Calculated properties

Ga DB (N_3 back-bonds) with added F, Si₃N₄ on polar GaN, near-interface, 0.6 Å from the Si₃N₄/Ga-face GaN(0001) interface (interface 1), on the GaN side | TASK (remark: one site in one model; a metastable level in HSE06; the glass itself may hold the carrier; a lower structure may be missing; the passivant also bonds to other atoms; involves a charge at which the stack's own anions bond to each other; the carrier is trapped on other atoms nearby; the same calculation in HSE06 missed its lab check) | transition level above valence band of GaN (+2/+1): 0.01 eV | transition level above valence band of GaN (+2/0): 0.10 eV
N vacancy near the interface of SiO₂ deposited on the polar faces of GaN, 3.9 Å from the SiO₂/Ga-face GaN(0001) interface (interface 1), on the GaN side | TASK (remark: one site in one model; the same calculation in HSE06 missed its lab check) | transition level above valence band of GaN (+3/+1): 0.03 eV | transition level above valence band of GaN (+1/0): 2.42 eV | transition level above valence band of GaN (0/-1): 2.34 eV